Relaxed structures from a DFT study of the reaction Al(CH3)2Cl* → Al(CH3)Cl* + CH3* on Al-terminated γ-TiAl(110) precovered with 7.3 Br per nm²

They can include metastable forms and reference structures, such as a clean host or a free molecule. Learned potentials proposed many of the starting structures, and made any amorphous part.

A slab (Al48Br10Ti36), relaxed in rev-vdW-DF2 with the first 48 atoms held:
94
Lattice="12.1905 0 0 -4.0635 11.2331 0 0 0 27.5" pbc="T T F"
Al 0 1.404 6
Al 4.064 1.404 6
Al 8.127 1.404 6
Al 0 4.212 6
Al 4.064 4.212 6
Al 8.127 4.212 6
Al 0 7.021 6
Al 4.064 7.021 6
Al 8.127 7.021 6
Al 0 9.829 6
Al 4.064 9.829 6
Al 8.127 9.829 6
Ti 2.032 0 7.404
Ti 6.095 0 7.404
Ti 10.159 0 7.404
Ti 2.032 2.808 7.404
Ti 6.095 2.808 7.404
Ti 10.159 2.808 7.404
Ti -2.032 5.617 7.404
Ti 2.032 5.617 7.404
Ti 6.095 5.617 7.404
Ti -2.032 8.425 7.404
Ti 2.032 8.425 7.404
Ti 6.095 8.425 7.404
Al 0 1.404 8.808
Al 4.064 1.404 8.808
Al 8.127 1.404 8.808
Al 0 4.212 8.808
Al 4.064 4.212 8.808
Al 8.127 4.212 8.808
Al 0 7.021 8.808
Al 4.064 7.021 8.808
Al 8.127 7.021 8.808
Al 0 9.829 8.808
Al 4.064 9.829 8.808
Al 8.127 9.829 8.808
Ti 2.032 0 10.212
Ti 6.095 0 10.212
Ti 10.159 0 10.212
Ti 2.032 2.808 10.212
Ti 6.095 2.808 10.212
Ti 10.159 2.808 10.212
Ti -2.032 5.617 10.212
Ti 2.032 5.617 10.212
Ti 6.095 5.617 10.212
Ti -2.032 8.425 10.212
Ti 2.032 8.425 10.212
Ti 6.095 8.425 10.212
Al 8.143 1.395 11.565
Al 4.054 4.17 11.637
Al 8.145 4.253 11.59
Al 4.072 6.975 11.573
Al 8.092 7.002 11.581
Al 4.079 9.838 11.569
Al 8.094 9.889 11.613
Al 0.018 1.433 11.704
Al 4.065 1.356 11.7
Al 0.005 4.244 11.727
Al -0.015 7.03 11.684
Al 0.021 9.796 11.749
Ti 6.175 2.791 12.906
Ti 6.032 8.402 12.875
Ti 10.116 0.033 13.02
Ti 10.101 2.825 12.972
Ti 6.066 5.603 12.974
Ti 2.261 8.381 13.033
Ti -2.269 8.456 12.972
Ti 2.163 11.214 13.043
Ti 2.076 2.791 13.09
Ti 2.122 5.624 13.055
Ti -2.032 11.187 13.069
Ti 10.056 5.755 13.152
Al 0.111 7.426 14.298
Al 4.181 9.816 14.343
Al 8.126 1.415 14.423
Al 8.056 4.245 14.404
Al 7.869 7.049 14.406
Al -0.473 4.047 14.559
Al 4.317 7.014 14.601
Al 7.368 9.807 14.734
Al 4.834 1.377 14.778
Al 4.973 4.232 14.854
Al 11.098 1.383 15.057
Br -1.583 9.418 15.211
Al 1.363 9.832 15.164
Br 2.248 1.336 15.254
Br 1.851 4.533 15.365
Br -1.14 6.034 16.04
Br 8.315 2.954 16.562
Br 7.648 8.388 16.713
Br 4.762 2.939 16.921
Br 4.178 6.799 16.96
Br 11.561 1.271 17.337
Br 1.448 9.875 17.472
